formula & case & theory & Si-O WBO (bond to leaving group) & intrinsic atomic orbital partial charge on the central silicon atom [e] & leaving-oxygen IAO charge [e] & forming-bond Si–F Wiberg index \\
\hline
first transition state in the aqueous cleavage of the Si-O bond of Si(NHSiH3)(OSiH3)(OH)-OSiH3 (a cluster model of silicon oxynitride) by HF2⁻ & 3 further explicit waters, etchant at 1 mol/L, associative path; at this point: Si-F forms & ωB97M-V/SMD//B3LYP-D4 & 0.64 & 1.86 & -1.02 & 0.18 \\